Calculated properties

compound & symmetry & theory & remark & mixing energy relative to Zn2InPN4 and Cd2InPN4 in the Pmn21 structure [meV/atom] \\
\hline
ZnCdInPN4 & Pc & HISS & doubtful: it includes the strain energy of another functional's geometry & 9.485 \\